Simulation summary

Compound  Space group  System  Functional  Remark  Result
Cu2GaBS4  No. 82  Ga vacancy  HSE  -  transition level above valence band (-1/-2) 1.05 eV; transition level below conduction band (-1/-2) 2.03 eV; transition level above valence band (-2/-3) 1.55 eV; transition level below conduction band (-2/-3) 1.53 eV
Hf2RhIrAs2  No. 6  Si at the As position, on the 1b lattice site at 0.62, 0.5, 0.38  r²SCAN with HSE06 band edges  -  transition level above valence band (0/-1) 0.01 eV; transition level below conduction band (0/-1) 0.55 eV
zircon (ZrSiO4)  -  La at the Zr position  r²SCAN  -  transition level above valence band (+1/0) -0.11 eV; transition level above valence band (0/-1) 0.10 eV
NaY(PO4)F  No. 12  Mg at the Na position  HSE  -  transition level above valence band (+1/0) 6.39 eV; transition level below conduction band (+1/0) 1.13 eV; transition level above valence band (0/-1) 6.63 eV; transition level below conduction band (0/-1) 0.89 eV
3R-silver indium oxide  -  In-on-Ag antisite  r²SCAN with HSE06 band edges  further charges may be stable  transition level above valence band (+2/+1) 0.65 eV; transition level below conduction band (+2/+1) 0.97 eV; transition level above valence band (+1/0) 1.19 eV; transition level below conduction band (+1/0) 0.43 eV
BaAgSeF  No. 129  Ag-on-Ba antisite  HSE  -  transition level above valence band (0/-1) 0.07 eV; transition level below conduction band (0/-1) 2.19 eV
silicon (Si)  -  Ga–S defect pair (Ga_Si–S_Si)  r²SCAN  -  transition level above valence band (+1/0) 0.63 eV
AlN  Fm-3m  N vacancy  r²SCAN with HSE06 band edges  -  transition level above valence band (0/-2) 5.14 eV; transition level below conduction band (0/-2) 0.91 eV
K3AlP2  P-1  C on P's site, site 2i at 0.28 0.78 0.86  r²SCAN+rVV10 with HSE06 band edges  -  transition level above valence band (0/-1) 1.38 eV; transition level below conduction band (0/-1) 0.03 eV
monoclinic zirconium dioxide  -  vacancy–vacancy defect pair (V_O–V_Zr)  r²SCAN  the host may rearrange around v_O–v_Zr(+2); a lower state of v_O–v_Zr(+2) may be missing; the host may rearrange around v_O–v_Zr(+1)  transition level above valence band (+2/+1) 0.20 eV
ErBi2O4Cl  P4/mmm  S on Cl's site  HSE  4f levels left out  transition level above valence band (0/-1) 1.05 eV; transition level below conduction band (0/-1) 1.40 eV
wurtzstannite Cu2HgGeS4  -  Ge-on-Cu antisite  r²SCAN with HSE06 band edges  further charges may be stable  transition level above valence band (+3/+1) 0.24 eV; transition level below conduction band (+3/+1) 0.94 eV
La3YSe6  No. 14  Se vacancy, 4e site (0.26, 0.68, 0.08)  HSE  -  transition level above valence band (+2/+1) 1.81 eV; transition level below conduction band (+2/+1) 0.85 eV; transition level above valence band (+1/0) 2.22 eV; transition level below conduction band (+1/0) 0.44 eV; transition level above valence band (0/-1) 2.46 eV; transition level below conduction band (0/-1) 0.20 eV
lanthanum silver oxysulfide (LaAgOS)  No. 129  Mg at the La position  HSE  The perfect crystal gains by a distortion that a defect or a carrier set off in another calculation, so it is probably unstable at 0 K, and these numbers are for the undistorted form  transition level above valence band (0/-1) 0.02 eV; transition level below conduction band (0/-1) 2.35 eV
SrGaAlS4  P4/nbm  Ga on Al's site  DD-RSH-CAM  -  transition level above valence band (+1/0) 0.10 eV; transition level below conduction band (+1/0) 4.56 eV
MgSO4·H2O  C2/c  C on O's site, site 8f at 0.03 0.3 0.1  r²SCAN with HSE06 band edges  -  transition level above valence band (+2/+1) 1.75 eV; transition level below conduction band (+2/+1) 5.92 eV; transition level above valence band (+1/0) 2.94 eV; transition level below conduction band (+1/0) 4.74 eV; transition level above valence band (0/-1) 3.76 eV; transition level below conduction band (0/-1) 3.92 eV
Cu4SiP8  No. 88  Si vacancy  r²SCAN with HSE06 band edges  -  transition level above valence band (-3/-4) 1.75 eV; transition level below conduction band (-3/-4) 0.18 eV
Cu2ZnSnSe3S  No. 1  Al at the Zn position  HSE  -  transition level above valence band (+1/0) 0.91 eV; transition level below conduction band (+1/0) 0.00 eV
MgCd4S5  No. 82  F at the S position, 8g (0.1, 0.81, 0.76)  r²SCAN+rVV10 with HSE06 band edges  further charges may be stable  transition level above valence band (+1/-1) 2.16 eV; transition level below conduction band (+1/-1) 0.43 eV
MoTeO6  R-3  Co on Mo's site  r²SCAN with HSE06 band edges  further charges may be stable  transition level above valence band (+2/-1) 1.33 eV; transition level below conduction band (+2/-1) 1.54 eV; transition level above valence band (-1/-2) 1.52 eV; transition level below conduction band (-1/-2) 1.36 eV; transition level above valence band (-2/-3) 2.38 eV; transition level below conduction band (-2/-3) 0.50 eV
ScVO2(SeO3)2  P21/c  interstitial Sc  HSE  -  transition level above valence band (+3/+1) 1.89 eV; transition level below conduction band (+3/+1) 2.07 eV; transition level above valence band (+1/0) 2.45 eV; transition level below conduction band (+1/0) 1.51 eV
gallium arsenide (GaAs)  -  Sb at the Ga position  DD-RSH-CAM  -  transition level above valence band (+2/+1) 0.88 eV; transition level below conduction band (+2/+1) 0.65 eV; transition level above valence band (+1/0) 1.21 eV; transition level below conduction band (+1/0) 0.32 eV
hexagonal rubidium antimonide  No. 194  Sb vacancy  HSE  further charges may be stable  transition level above valence band (+2/+1) 0.12 eV; transition level below conduction band (+2/+1) 0.53 eV; transition level above valence band (+1/0) 0.63 eV; transition level below conduction band (+1/0) 0.02 eV
K2MgH4  No. 139  native H interstitial  HSE  -  transition level above valence band (+1/-1) 2.82 eV; transition level below conduction band (+1/-1) 1.69 eV